{"compound": "bare molybdenum(110)", "system": "reaction Al(iBu)3 → Al(iBu)2* + iBu* (Al(iBu)3 = triisobutylaluminium), simulation cell cross-section 1.54 nm²", "method": "optB88-vdW//r²SCAN+rVV10", "remark": "not checked against measurements", "reaction energy (from the separated reactants to the adsorbed products) [eV]": -3.15}
{"compound": "Si₂H₆* + Cl* → SiH₃SiH₂* + HCl* on the Si-terminated C49-TiSi₂(021) surface (lattice parameters a < c < b)", "method": "rev-vdW-DF2", "remark": "not checked against measurements", "reaction energy (each species adsorbed separately) [eV]": 0.45}
{"compound": "dissociation of adsorbed CH₂CHOH into adsorbed CH₂COH and H on Rh(111)", "method": "RPBE//rev-vdW-DF2", "remark": "not checked against measurements", "reaction energy (each species adsorbed separately) [eV]": -0.29}
{"compound": "dissociation of adsorbed CH₃C(C)C(C)CH₃ into adsorbed CH₃C(C)C(C)CH₂ and H on Ru(0001)", "method": "optB88-vdW//rev-vdW-DF2", "remark": "not checked against measurements", "reaction energy (each species adsorbed separately) [eV]": 0.01}
{"compound": "SiOCH, modeled as methylated amorphous SiO₂ with 2.8 Si-CH₃ and 1.4 OH per nm²", "system": "reaction O-H* + Si2H6 → O-SiH2(SiH3)* + H2, simulation cell cross-section 1.45 nm²", "method": "r²SCAN+rVV10", "remark": "not checked against measurements; one patch of a glass that a learned potential made; the slab may have a lower form", "reaction energy (from the separated reactants to the adsorbed products) [eV]": -1.06, "reaction energy (from the separated reactants to the separated products) [eV]": -1.02, "desorption energy of the gaseous product [eV]": 0.04}
{"compound": "WBr₅* + Zn* -> WBr₄* + ZnBr* on W (110)", "method": "RPBE//rev-vdW-DF2", "remark": "this method puts whole depositions too far uphill", "reaction energy (each species adsorbed separately) [eV]": -0.57}
{"compound": "reaction CCHC* → CHC* + C* on Si-terminated HfSi(210) (axes b < c < a)", "method": "optB88-vdW//rev-vdW-DF2", "remark": "not checked against measurements; the surface itself rearranges", "reaction energy (each species adsorbed separately) [eV]": 1.05}
{"compound": "amorphous Si₄₆N₃₂C₂₆H₂₈ (SiCN:H, [H] = 21 at.%)", "system": "reaction Si-H + NH3 → Si-NH2 + H2 of one molecule with one Si-H bond, avg. over 3 typical bond sites", "method": "r²SCAN on r²SCAN+rVV10 geometries", "remark": "the same calculation in r2SCAN+rVV10 missed its lab check on reaction energies; the glass is a bond-switching model; this glass's gap and easiest reactions may be those of defects", "reaction energy (from the free gas and the empty glass, with the by-product removed to the gas, negative if favourable) [eV]": 0.17}
{"compound": "surface reaction CH₂OH_ads → CH₂_ads + OH_ads at the Al/Co-terminated (110) surface of CoAl", "method": "RPBE//rev-vdW-DF2", "remark": "not checked against measurements", "reaction energy (each species adsorbed separately) [eV]": -0.71}
{"compound": "the reaction SiHI2* → SiI2* + H* on Ni/Si-terminated NiSi(010) (axes b < a < c)", "method": "rev-vdW-DF2", "remark": "not checked against measurements; a bond is so stretched that an adsorbate may be little more than its pieces", "reaction energy (each species adsorbed separately) [eV]": -0.76}
{"compound": "SiF₂N(CH₃)₂(ads) → N(CH₃)₂(ads) + SiF₂(ads) on Si-terminated t-MoSi₂(112)", "method": "optB88-vdW//rev-vdW-DF2", "remark": "not checked against measurements", "reaction energy (each species adsorbed separately) [eV]": 0.46}
{"compound": "dissociation of adsorbed CoH(PF₃) into adsorbed Co(PF₃) and H on Co(0001)", "method": "optB88-vdW//rev-vdW-DF2", "remark": "this method puts whole depositions too far uphill; a ligand is bound by another atom than usual; a bond is so stretched that an adsorbate may be little more than its pieces", "reaction energy (each species adsorbed separately) [eV]": -0.16}
{"compound": "HfSiO₄ (amorphous)", "system": "reaction Hf-O + HCl → Hf-Cl + H-O of one molecule with one Hf-O bond, lowest located in a site search for this bond type", "method": "r²SCAN+rVV10", "remark": "this method missed its lab check on reaction energies; a learned potential made the glass; the search is unsure in glasses with a metal; the attacked bond doesn't fully break", "reaction energy (from the free gas and the empty glass, negative if favourable) [eV]": -1.46}
{"compound": "Sc(C₂H₅)Br₂(ads) → Sc(C₂H₄)Br₂(ads) + H(ads) on Al₃Sc(111) with mixed Al/Sc termination", "method": "r²SCAN+rVV10//rev-vdW-DF2", "remark": "this method puts whole depositions too far uphill", "reaction energy (each species adsorbed separately) [eV]": 0.06}
{"compound": "Al(CH₃)₂ClI* → Al(CH₃)ClI* + CH₃* on Al-terminated Al₃Ti(110)", "method": "r²SCAN+rVV10//rev-vdW-DF2", "remark": "this method puts whole depositions too far uphill", "reaction energy (each species adsorbed separately) [eV]": -0.36}
{"compound": "amorphous HfO2 with 6.7 OH per nm²", "system": "reaction SiMe3(NMe2) → SiMe3* + NMe2* (with further changes of bonds; SiMe3(NMe2) = (dimethylamino)trimethylsilane), 1.19 nm² cell", "method": "optB88-vdW//r²SCAN+rVV10", "remark": "not checked against measurements; one patch of a glass that a learned potential made; other bonds change too", "reaction energy (from the separated reactants to the adsorbed products, with the surface annealed) [eV]": -1.43}
{"compound": "bare Cu(111)", "system": "reaction Ru(EtCp)2 → C14H17Ru* + H* (by C-H scission; Ru(EtCp)2 = bis(ethylcyclopentadienyl)ruthenium) at a full inhibitor layer of hexanethiol (bound by HexSH → C6H13S* + ½ H2; 6.1 per nm²), less one molecule per cell,, 1.48 nm² cell", "method": "optB88-vdW//r²SCAN+rVV10", "remark": "not checked against measurements; the inhibitors move aside, over an unknown barrier", "reaction energy (from the separated reactants to the adsorbed products) [eV]": 2.04}
{"compound": "otherwise H-covered 4H-SiC(000-1) with bilayer steps", "system": "reaction SiH3* + H* → SiH2* + H2(g) (elimination from an adsorbed fragment; the group's H leaves with the other site's H) at an atom of a step's edge and the lower terrace's nearest (Si-SiH3 and C-H), 2.62 nm² cell", "method": "rev-vdW-DF2//r²SCAN+rVV10", "remark": "not checked against measurements", "reaction energy (to the separated products) [eV]": 0.75, "reaction energy (to the adsorbed products, before desorption) [eV]": 0.70, "desorption energy of the gaseous product [eV]": 0.05}
{"compound": "SiCl₃CH₃* -> SiCl₂CH₃* + Cl* on δ-Ni₂Si(100) with Ni termination, in the b < a < c setting", "method": "RPBE//rev-vdW-DF2", "remark": "not checked against measurements", "reaction energy (each species adsorbed separately) [eV]": -0.66}
{"compound": "*Ta(CH₃)₃Cl₂ + *AlI₃ → *Ta(CH₃)₃Cl + *AlClI₃ on Al-terminated Al₃Ta(110)", "method": "optB88-vdW//rev-vdW-DF2", "remark": "this method puts whole depositions too far uphill; an adsorbed state has a lower form, perhaps behind a barrier; a bond is so stretched that an adsorbate may be little more than its pieces", "reaction energy (each species adsorbed separately) [eV]": -1.08}
{"compound": "CoH(PF₃)₂* → CoH(PF₃)* + PF₃* on Si-terminated CoSi₂(111)", "method": "optB88-vdW//rev-vdW-DF2", "remark": "this method puts whole depositions too far uphill", "reaction energy (each species adsorbed separately) [eV]": -0.82}
{"compound": "the reaction cyclo[CCH2CH2CHCHCH2CH2CH]* → cyclo[CCH2CHCHCHCH2CH2CH]* + H* on Si-terminated IrSi(011) (axes b < a < c)", "method": "r²SCAN+rVV10//rev-vdW-DF2", "remark": "not checked against measurements", "reaction energy (each species adsorbed separately) [eV]": 0.10}
{"compound": "clean (110) face of InP", "system": "reaction CBr4(g) → CBr3* + Br* (dissociative adsorption; CBr3 goes to the P atom and Br to the In atom) at two top atoms that surface each other across a trough (bare In and bare P), periodic surface cell, 1.47 nm²", "method": "rev-vdW-DF2//r²SCAN+rVV10", "remark": "not checked against measurements; its electronic state is in doubt; other bonds change too", "reaction energy (from the separated reactants to the product) [eV]": -1.65}
{"compound": "process Ti(NH₃)Br₃(a) → Ti(HBr)(NH₂)Br₂(a) at the N/Ti-terminated TiN(100) surface", "method": "optB88-vdW//rev-vdW-DF2", "remark": "this method puts whole depositions too far uphill", "reaction energy (each species adsorbed separately) [eV]": 1.29}
{"compound": "Langmuir–Hinshelwood step HI* + O* → OH* + I* on Al/Ir-terminated IrAl(110)", "method": "r²SCAN+rVV10//rev-vdW-DF2", "remark": "not checked against measurements", "reaction energy (each species adsorbed separately) [eV]": -1.55}
{"compound": "amorphous Si₂N₂O with 1.7 × 10¹⁴ NH₂/cm², 3.4 × 10¹⁴ OH/cm² and 3.4 × 10¹⁴ NH/cm²", "system": "etch step (*O)SiF3 + HF(g) → *OH + SiF4(g) (HF breaking the last Si-O back bond; once the site has reacted with 2 HF; the site also has a dative bond to *NH2), at the Si that starts bonded to F at 1.64, F at 1.64, F at 1.67, N at 1.75 and O at 1.77 Å, whose 1.77 Å bond breaks, 1.18 nm² cell", "method": "RPBE//r²SCAN+rVV10", "remark": "not checked against measurements; its edge-sharing tetrahedra may be unusually reactive; one patch of a glass that a learned potential made; one site of one small amorphous model; other bonds change too; the reference surface relaxed to a lower form; the surface is metastable, as it has a lower form", "reaction energy (from the separated reactants to the separated products) [eV]": -1.26, "reaction energy (from the separated reactants to the adsorbed products, before desorption) [eV]": -0.94, "desorption energy of the gaseous product [eV]": -0.33}
{"compound": "hydrogenated amorphous silicon nitride (SiN:H) with 20% H (modelled as Si44N62H26)", "system": "reaction Si-H + HF → Si-F + H2 of one molecule with one Si-H bond, at one 1.48 Å bond picked for a low transition state, with the attacked Si bonded to H at 1.48, N at 1.71, N at 1.76 and N at 1.79 Å, and the leaving H to 1 Si", "method": "PBE0-D3(BJ) on r²SCAN+rVV10 geometries", "remark": "the same calculation in r2SCAN+rVV10 missed its lab check on reaction energies; the glass is a bond-switching model", "reaction energy (from the free gas and the empty glass, with the by-product removed to the gas, negative if favourable) [eV]": -1.30}
{"compound": "amorphous Al₂O₃ with 7.2×10¹⁴ OH/cm²", "system": "reaction [C6H6N]* + MoOF4 → F* + [C6H6N]MoOF3 at a full inhibitor layer of aniline (bound by aniline + OH* → C6H6N* + H2O; 4.5 per nm²), simulation cell cross-section 1.11 nm²", "method": "HSE06-D3(BJ)//r²SCAN+rVV10", "remark": "not checked against measurements; one patch of a glass that a learned potential made; the slab has a lower form", "reaction energy (from the separated reactants to the separated products) [eV]": -0.02}
{"compound": "CH₃I(ads) → CH₃(ads) + I(ads) on Si-terminated Mo₃Si(110)", "method": "rev-vdW-DF2", "remark": "not checked against measurements", "reaction energy (each species adsorbed separately) [eV]": -1.15}
{"compound": "conversion of the ring species cyclo[C(CHCH₃)CHCHCHCH]* to cyclo[C(CCH₃)CHCHCHCH]* with release of H* onto Al/Ni-terminated NiAl(110)", "method": "RPBE//rev-vdW-DF2", "remark": "not checked against measurements", "reaction energy (each species adsorbed separately) [eV]": 0.56}
{"compound": "the reaction Mo(NH)I* → Mo(NH)* + I* on Mo/N-terminated β-Mo2N(001)", "method": "optB88-vdW//rev-vdW-DF2", "remark": "this method puts whole depositions too far uphill; the program warned about an electronic state", "reaction energy (each species adsorbed separately) [eV]": 0.30}
{"compound": "the reaction Al(CH3)2Cl2* → Al(CH3)2Cl* + Cl* on Al-terminated γ-TiAl(110)", "method": "RPBE//rev-vdW-DF2", "remark": "this method puts whole depositions too far uphill", "reaction energy (each species adsorbed separately) [eV]": 0.20}